compound & space group & case & theory & remark & defect formation enthalpy ΔHf [eV] \\
\hline
HfTi2AlN & Cmcm, #63 & neutral interstitial B, 30-atom supercell, elemental reference states & hybrid DFT (HSE06) & doubtful: it includes the strain energy of another functional's geometry & 0.67 \\
Ir3Ni5Si8 & Cm, #8 & neutral vacancy on the Ni sublattice (next to 2 Ir, 2 Ni and 6 Si), 32-atom supercell, elemental reference states & TM & doubtful: it includes the strain energy of another functional's geometry & 2.53 \\
Hf8C3N3S2 & P-3m1, #164 & neutral vacancy on the N sublattice (site 1 of 2), 48-atom supercell, elemental reference states & DFT-PBEsol & - & 3.32 \\
Al3N2As & P3m1, #156 & neutral vacancy on the N sublattice (site 1 of 4), 48-atom supercell, elemental reference states & DFT-PBEsol & - & 3.00 \\
HgZn4S2Te3 & Cm & neutral Hg-on-Zn antisite (site 2 of 4), 30-atom cell, from the pure elements & hybrid DFT (HSE06) & - & 1.01 \\
CaScS2 & R-3m, #166 & neutral interstitial N, 28-atom supercell, elemental reference states & DFT (LDA) & doubtful: it includes the strain energy of another functional's geometry & -0.05 \\
ordered Cd0.25Hg0.25Zn0.5Se & Pm, #6 & neutral vacancy on the Se sublattice (next to 2 Cd, 1 Hg and 1 Zn), 32-atom supercell, elemental reference states & hybrid DFT (HSE06) & doubtful: it includes the strain energy of another functional's geometry & 1.69 \\
Sr2PtAuN & P4/mmm, #123 & neutral vacancy on the N sublattice, 30-atom supercell, elemental reference states & DFT (r2SCAN) & - & 1.83 \\